cinnabar (HgS) [P3221] / GW (G₀W₀@r2SCAN) / theoretical bandgap 2.36 eV [observed: band gap = 2.0 eV (red form)]